First-principles data

r²SCAN+U predicts that monoclinic Li3FeNbO5 in C2/c, no. 15 (remark: the magnetic order is undecided) has a magnetization M of 0.40 μB/atom. r2SCAN predicts that monoclinic Sr2InIrO6 in C2/m, no. 12 has a magnetization M of 0.00 μB/atom.